Simulation summary

yttrium fluoride YF$_3$ (Pm-3m, no. 221)
functional: HSE06@PBE
calculated band gap: 9.33 eV

titanium molybdenum nitride Ti$_5$MoN$_6$ (C2/m, no. 12), (100)-oriented surface, film thickness 8.9 Å
functional: PBEsol
density of states within about 0.2 eV of the Fermi level: 0.477 states/eV per atom